1. Y6NiZn5 (space group Cmmm): r2SCAN meta-GGA CIE L* 74, CIE a* -1, CIELAB b* 1, C*ab 2
2. HfPtCu4 (space group F-43m): r2SCAN meta-GGA CIE L* 77, CIE a* -11, CIELAB b* -5, C*ab 12